Computed values

Compound, Symmetry, Case, Method, Remark, Result
CaInNSr, Cmcm, "(110) facet, 10.6 Å thick", MS-PBEl, -, DOS within ~0.2 eV of EF 0.335 states/eV per atom
TiAgIn, P63/mmc, "(11-20) surface, 4.6 Å film", LDA, -, DOS within ~0.2 eV of EF 1.128 states/eV per atom
CrMo2N4V, P-6m2, "(11-20) facet, 4.1 Å thick", PBEsol, doubtful, DOS within ~0.2 eV of EF 0.623 states/eV per atom
GaPd2Sr2, C2/c, -, rMS-RPBEl, -, DOS within ~0.2 eV of EF 0.336 states/eV per atom
SrScP, P4/nmm, -, PBEsol, -, DOS within ~0.2 eV of EF 0.814 states/eV per atom; VRH shear modulus G 22.34 GPa; E_VRH 52.85 GPa; C11 89.65 GPa; C12 15.82 GPa; C13 10.45 GPa
IrLa, P6_3/mmc, -, PBEsol, -, DOS within ~0.2 eV of EF 0.354 states/eV per atom; ⟨vF⟩ 5.021 10⁵ m/s
C2NbTa2W, P3m1, "(11-20) facet, 6.2 Å thick", PBEsol, -, DOS within ~0.2 eV of EF 0.805 states/eV per atom
Al2AuBaGe, I4mm, "(100) facet, 8.9 Å thick", r2SCAN+SOC, doubtful, DOS within ~0.2 eV of EF 0.468 states/eV per atom
Y2RhGa3, P63/mmc, "(10-10) surface, 14.2 Å film", PBEsol, -, DOS within ~0.2 eV of EF 0.498 states/eV per atom
Pd2Sn, P-62m, "(10-10) facet, 19.2 Å thick", r²SCAN, -, DOS within ~0.2 eV of EF 0.296 states/eV per atom
CoNbP, P-62m, "(10-10) facet, 10.4 Å thick", r²SCAN, -, DOS within ~0.2 eV of EF 0.996 states/eV per atom
HfTi3C2N2, P4mm, "(110) surface, 4.4 Å film", vdW-DF-C09, -, DOS within ~0.2 eV of EF 0.351 states/eV per atom